{"formula": "low-cristobalite SiO₂(101) (single-silanol coverage: 4.9 nm⁻²)", "case": "band of the umbrella of CH3 bonded to N (4 modes per cell) at the reacting site after the step O-H* + SiMe2(NMe2)2 → O-SiMe(NMe2)2* + CH4, 1.6 nm² cell", "xc": "DFT-PBEsol", "remark": "not checked against measurements; the product may have lower forms", "infrared intensity (per cell, field normal to the surface) [km/mol]": 3.8}
{"formula": "otherwise H-covered Si(001)-2×1", "case": "band of the antisymmetric C-H stretch of CH3 bonded to Si (2 modes per cell) at the reacting site after the step SiH3CH3(g) → SiH2CH3* + H* (at the two atoms of one dimer (bare Ge and bare Ge)), 2.4 nm² cell", "xc": "DFT-PBEsol", "remark": "not checked against measurements; the product may have lower forms", "infrared intensity (per cell, field normal to the surface) [km/mol]": 1.2}
{"formula": "Si₀.₅Ge₀.₅(100)-(2×1) at 1 ML H coverage (one H on each dimer atom)", "case": "band of the bend of SiH bonded to Ge and two Si (mixed with the bend of SiH bonded to two Ge and Si; 2 modes per cell), 1.2 nm² cell", "xc": "DFT-PBEsol", "remark": "not checked against measurements; one random arrangement of the alloy", "infrared intensity (per cell, field normal to the surface) [km/mol]": 0.0}
{"formula": "clean Ru(0001)", "case": "band of the antisymmetric Si-C stretch of CH3 bonded to Ru and Si (one mode per cell) at the reacting site before the step Cl* + SiMe3* → SiMe3Cl (earlier: SiMe3Cl dissociates at its bond to Cl), 1.0 nm² cell", "xc": "DFT-PBEsol", "remark": "not checked against measurements", "infrared intensity (per cell, field normal to the surface) [km/mol]": 0.0}
{"formula": "H-covered Ge(001)-2×1", "case": "band of the scissor of GeH2 bonded to two Ge (2 modes per cell) at the reacting site before the step H* + H* → H2(g) (with both atoms from the first of two neighbouring top atoms that aren't dimerised (GeH-H and GeH-H); each site atom also has an outer H), 2.6 nm² cell", "xc": "DFT-PBEsol", "remark": "not checked against measurements; rough, from few k-points", "infrared intensity (per cell, summed over both in-plane directions) [km/mol]": 18}
{"formula": "β-Si₃N₄(0001) covered with NH₂ (6.0 nm⁻²) and NH (6.0 nm⁻²)", "case": "band of the skeletal bend at Mo bonded to five C and N (mixed with the skeletal bend at C bonded to Mo and O; 2 modes per cell) at the reacting site after the step Mo(CO)6 → Mo(CO)5* + CO, 1.5 nm² cell", "xc": "r2SCAN+rVV10", "remark": "not checked against measurements; the product may have lower forms", "infrared intensity (per cell, field normal to the surface) [km/mol]": 35}
{"formula": "hydroxylated α-Al₂O₃(0001) slab bearing 15.3 bridging OH per square nanometer of surface", "case": "band of the C-C stretch of CH bonded to two C and Hf (mixed with the bend of CH bonded to two C and Hf; the 4th highest in wavenumber of 4 such; one mode per cell) at the reacting site after the step O-H* + Hf(MeCp)2Me(OMe) → O-Hf(MeCp)2(OMe)* + CH4, 1.4 nm² cell", "xc": "DFT-PBEsol", "remark": "not checked against measurements; the product may have lower forms; rough, from few k-points", "infrared intensity (per cell, summed over both in-plane directions) [km/mol]": 1.2}
{"formula": "hydroxyl-terminated monoclinic HfO₂(1̄11) with 2.3 terminal and 2.3 bridged OH per nm²", "case": "band of the bend of OH bonded to Hf (mixed with the torsion of OH bonded to Hf; 2 modes per cell) at the reacting site before the step Mo(CO)6 → Mo(CO)5* + CO, 1.3 nm² cell", "xc": "DFT-PBEsol", "remark": "not checked against measurements; less sure, as it couples to atoms that were held", "infrared intensity (per cell, field normal to the surface) [km/mol]": 42}
{"formula": "otherwise H-saturated 4H-SiC(112̄0) surface", "case": "band of the bend of SiH bonded to three C (the highest in wavenumber of 3 such; one mode per cell) at the reacting site after the step SiH4(g) → SiH3* + H* (at two bonded surface atoms (bare Si and bare C)), 1.1 nm² cell", "xc": "rev-vdW-DF2", "remark": "not checked against measurements; the product may have lower forms", "infrared intensity (per cell, field normal to the surface) [km/mol]": 61}
{"formula": "saturated AlN(101̄0) with one Al–NH₂ bond per topmost Al and one N–H bond per topmost N", "case": "band of the bend of NH bonded to three Al (the 2nd highest in wavenumber of 3 such; one mode per cell) at the reacting site after the step N-H* + HfCl4 → N-HfCl3* + HCl, 0.9 nm² cell", "xc": "HSE06-D3(BJ)", "remark": "not checked against measurements; the product may have lower forms", "infrared intensity (per cell, field normal to the surface) [km/mol]": 11}